{"compound": "Hg6SeTe5", "space_group": "P2", "system": "neutral Se_Te defect (site 2 of 3), 24-atom host supercell, chemical potentials taken from the elemental phases", "method": "hybrid DFT (HSE06)", "remark": "doubtful: it includes the strain energy of another functional's geometry", "formation energy [eV]": -0.11}
{"compound": "YAg7Al5", "space_group": "C2", "system": "neutral Ag_Al defect (site 3 of 3), 26-atom host supercell, chemical potentials taken from the elemental phases", "method": "MACE-MPA-0 (machine-learned potential)", "formation energy [eV]": 0.25}
{"compound": "CdSe", "space_group": "R3m", "system": "neutral Se vacancy (site 1 of 3), 24-atom cell, Se-rich", "method": "BLYP+D3(BJ)", "remark": "doubtful: it includes the strain energy of another functional's geometry", "formation energy [eV]": 2.70}
{"compound": "La6SnSb", "space_group": "P4/mmm", "system": "neutral Va_Sb defect, 32-atom host supercell, chemical potentials taken from the elemental phases", "method": "DFT (PBEsol)", "formation energy [eV]": 4.12}
{"compound": "Ca2MgNi4Sb3", "space_group": "P-4m2", "system": "neutral Sb vacancy (5-fold site), 30-atom cell, from the pure elements", "method": "MACE-MPA-0 (machine-learned potential)", "formation energy [eV]": 2.57}
{"compound": "HfTi3CrC5", "space_group": "R3m", "system": "neutral Hf vacancy, 40-atom cell, from the pure elements", "method": "DFT (PBEsol)", "formation energy [eV]": 8.48}
{"compound": "TiTaMo4", "space_group": "Cmmm", "system": "neutral Va_Mo defect (site 2 of 2), 36-atom host supercell, chemical potentials taken from the elemental phases", "method": "PET-OMAD-S (machine-learned potential)", "formation energy [eV]": 3.49}
{"compound": "CaScIn6", "space_group": "P4/mmm", "system": "neutral Ca_i defect, 32-atom host supercell, chemical potentials taken from the elemental phases", "method": "optB88-vdW", "remark": "doubtful: it includes the strain energy of another functional's geometry", "formation energy [eV]": 2.42}
{"compound": "CaCO3-IIIb", "space_group": "P-1", "system": "neutral C vacancy (site 2 of 2), 40-atom cell, from the pure elements", "method": "DFT (PBEsol)", "remark": "doubtful: this method may have relaxed the cell to another structure than the given one", "formation energy [eV]": 6.42}
{"compound": "MnFeNi6", "space_group": "P4/mmm", "system": "neutral Va_Ni defect (next to 2 Fe, 2 Mn and 8 Ni), 32-atom host supercell, chemical potentials taken from the elemental phases", "method": "optPBE-vdW", "remark": "doubtful: it includes the strain energy of another functional's geometry", "formation energy [eV]": 1.43}
{"compound": "LaY4Se5", "space_group": "R-3m", "system": "neutral Va_Se defect (site 3 of 3), 30-atom host supercell, chemical potentials taken from the elemental phases", "method": "DFT (PBEsol)", "formation energy [eV]": 4.27}
{"compound": "ordered CaPt2Ga1.5Al0.5", "space_group": "P-4m2", "system": "neutral Va_Pt defect (site 2 of 3), 30-atom host supercell, chemical potentials taken from the elemental phases", "method": "PET-OMAD-S (machine-learned potential)", "formation energy [eV]": 1.93}